| crystal | space group | case | method | remark | result |
|---|---|---|---|---|---|
| orthorhombic CaCrOSe | Pmn21 | lattice fixed to that of CaCrOS | DFT (PBEsol) | - | magnetization M 0.0 μ_B/atom |
| Mn2PtGe | P4/mmm | - | r2SCAN meta-GGA | - | softest optical mode frequency at q = 0 (negative if unstable) 100.0 1/cm |
| orthorhombic ordered In0.6Ga0.4P0.6As0.4 | Imm2 | +1% equibiaxial strain in (001) | r2SCAN meta-GGA | - | softest optical mode frequency at q = 0 (negative if unstable) 52.30 1/cm |
| orthorhombic V6Mo3ZnSn2 | Immm | - | DFT (PBEsol) | - | formation enthalpy 0.0 eV/atom |
| cubic TiRhCuGa | F-43m | -1.2% equibiaxial strain in (111) | PET-OMat-S (machine-learned potential) | without LO-TO splitting | highest optical phonon frequency at Γ 236 1/cm |
| orthorhombic ZrRhNiCu | Pmmm | uniaxially strained by +4.5% along [001] | r2SCAN meta-GGA | without LO-TO splitting | highest optical phonon frequency at Γ 226 1/cm |
| orthorhombic ordered Mg0.5Zn0.5S0.5Se0.5 | Pmm2 | - | HSE06 hybrid DFT | - | theoretical lowest direct bandgap 3.149 eV |
| hexagonal titanium ditelluride (TiTe2) | P63mc | +1.5% equibiaxial strain in (0001) | DFT-LDA | - | electronic DOS in a window of about ±0.2 eV centered on the Fermi energy 0.502 states/eV per atom; E_strained − E_unstrained 3.615 meV/atom; mean in-plane stress σ∥ (positive = tensile) 1.468 GPa |
| cubic TaMn4Pt | F-43m | - | DFT (PBEsol) | - | volume 12 Å3/atom |
| TaAgCu2 | Fm-3m | - | DFT (PBEsol) | - | Poisson's ratio (Voigt–Reuss–Hill average) 0.347 |
| rhombohedral In5NP4 | R3m | uniaxially strained by -3% along [0001] | r2SCAN meta-GGA | - | E_strained − E_unstrained 8.227 meV/atom; uniaxial stress σ (positive in tension) -3.659 GPa |
| trigonal HfV2S4Se2 | P-3m1 | lattice fixed to that of TiV2S4Se2 | vdW-DF2 | - | electronic DOS in a window of about ±0.2 eV centered on the Fermi energy 0.411 states/eV per atom; spin polarisation of the electronic states near the Fermi level 82.28 %; largest atomic spin magnetic moment 1.153 Bohr magnetons |
| orthorhombic strontium peroxide (SrO2) | Cmcm | - | BEEF-vdW | - | total-energy difference E − E_C2/c 46.24 meV/atom |
| orthorhombic MgPd5 | Cmmm | P = 4.5 GPa | HISS | - | volume 15 Å3/atom |
| InAl4SbAs4 | R3m | -1% biaxial strain in the (11-20) plane | PET-OMAD-S (machine-learned potential) | - | volume 25 Å3/atom |
| orthorhombic Ba2Ag6SnPb | Amm2 | - | HSE06 hybrid DFT | - | formation enthalpy -0.3 eV/atom |
| beta-tin | I41/amd | uniaxially strained by -3.6% along [100] | optB86b-vdW | - | softest optical mode frequency at q = 0 (negative if unstable) 32.33 1/cm |
| cubic calcium hexafluorozirconate | - | - | rev-vdW-DF2 | - | theoretical lowest direct bandgap 6.917 eV |
| orthorhombic ordered Cd0.25Zn0.75Se0.25Te0.75 | Pmm2 | - | PET-OMat-S (machine-learned potential) | - | bulk modulus B0 42 GPa |
| Ti2TaMoC4 | P2/m | - | PET-OMat-S (machine-learned potential) | - | modulus of rigidity (Hill average) 187.6 GPa; VRH Young's modulus 463.0 GPa; Poisson's ratio (Voigt–Reuss–Hill average) 0.234; longitudinal sound speed in the polycrystalline material 8.055 km/s; shear sound speed (polycrystalline) 4.748 km/s; Debye characteristic temperature from elastic data 715.5 K |
| tetragonal Ir4CuAl3 | P4/mmm | - | MACE-MPA-0 (machine-learned potential) | - | modulus of rigidity (Hill average) 111.5 GPa; VRH Young's modulus 291.9 GPa; elastic tensor component C11 367.7 GPa; elastic tensor component C12 203.7 GPa; elastic tensor component C13 198.0 GPa; elastic tensor component C33 362.1 GPa |
| Ca4PoTe3 | Pm-3m | - | DFT (PBEsol) | - | hole effective mass mh* harmonically averaged over directions 0.277 m₀; modulus of rigidity (Hill average) 24.52 GPa; VRH Young's modulus 60.92 GPa; highest Γ-point phonon frequency of the simulation cell 175.6 1/cm; ΔE_mix vs. Fm-3m CaPo and Fm-3m CaTe 4.487 meV/atom; Poisson's ratio (Voigt–Reuss–Hill average) 0.242 |
| NaAl2S3I | Cm | -1.5% biaxial strain in the (001) plane | r2SCAN meta-GGA | without LO-TO splitting | highest optical phonon frequency at Γ 494 1/cm |
| trigonal ordered CdSe0.5Te0.5 | P3m1 | - | HSE06 hybrid DFT | - | theoretical lowest direct bandgap 1.053 eV |